Simulation summary

According to MACE-MPA-0 (machine-learned potential), Ga-site Zn in tetragonal CaRh2GaSi [P4/nmm] (1 of 6 replaced) has a substitution energy of 0.5 eV.
At the GGA-PBEsol level, Al-site Sn (site 3 of 4) in triclinic GaAl2N2P [P1] (1 of 8 replaced) shows a substitution energy of 2.9 eV.
According to HSE, Ga-site Si (next to 2 As and 2 Sb) in tetragonal ordered GaAs0.25Sb0.75 [P-4m2] (1 of 16 replaced) (remark: doubtful: it includes the strain energy of another functional's geometry) has a substitution energy of 1.6 eV.
According to MACE-MPA-0 (machine-learned potential), Ge-site Zn in cubic Ti4Co7Ge6 [Im-3m] (1 of 12 replaced) has a substitution energy of 1.2 eV.
According to MACE-MPA-0 (machine-learned potential), In-site Ge (site 1 of 3) in trigonal Sc2In3GaN6 [P3m1] (1 of 9 replaced) has a substitution energy of 0.4 eV.
According to GGA-PBEsol, Ir-site Ag in tetragonal ScHfIr2 [P4/mmm] (1 of 16 replaced) has a substitution energy of 1.6 eV.
At the r2SCAN+rVV10 level, P substituting for C in Ti2VCN2 [I4mm] (1 in 5) shows a substitution energy of 2.5 eV.
According to DFT-LDA, I substituting for Te (site 1 of 2) in Hg5S2Te3 [F222] (1 in 9) has a substitution energy of -0.2 eV.